Computed values

cyclo[CH(CH3)CH2CH2CH2CH2](ads) on Ir(111) was studied in r2SCAN+rVV10//rev-vdW-DF2 (remark: the same calculation in rev-vdW-DF2 missed its lab check on binding energies), where its harmonic-oscillator adsorption free energy at 10 Pa, 200 °C equals 0.20 eV, its harmonic-oscillator adsorption free energy at 10 Pa, 300 °C equals 0.46 eV and its harmonic-oscillator adsorption free energy at 10 Pa, 400 °C equals 0.71 eV.